We ran r2SCAN+rVV10 on Zn₂GaCr₃Te₈ (zinc gallium chromium telluride) in R3̄m, rhombohedral (at 600 kelvin) and found that its upper cut-off frequency enclosing 50% of the integrated spectral thermal conductivity κ(ω) for 100 nm grains is 41 cm-1 and its upper cut-off frequency enclosing 90% of the integrated spectral thermal conductivity κ(ω) for 100 nm grains is 90 cm-1. When CaPdP2O7 in Imma (at 300 K) is calculated with DFT (r2SCAN), the upper cut-off frequency enclosing 50% of the integrated spectral thermal conductivity κ(ω) for 100 nm grains is 78 cm-1 and the upper cut-off frequency enclosing 90% of the integrated spectral thermal conductivity κ(ω) for 100 nm grains is 239 cm-1. When monoclinic cobalt monogermanide in C2/m, monoclinic (at 600 kelvin) is calculated with DFT (r2SCAN), the upper cut-off frequency enclosing 50% of the integrated spectral thermal conductivity κ(ω) for 100 nm grains is 79 cm-1 and the upper cut-off frequency enclosing 90% of the integrated spectral thermal conductivity κ(ω) for 100 nm grains is 215 cm-1. When Cs2CeBr4Cl2 in C2/m (at 300 K) is calculated with r2SCAN+rVV10, the upper cut-off frequency enclosing 50% of the integrated spectral thermal conductivity κ(ω) for 100 nm grains is 29 cm-1 and the upper cut-off frequency enclosing 90% of the integrated spectral thermal conductivity κ(ω) for 100 nm grains is 203 cm-1.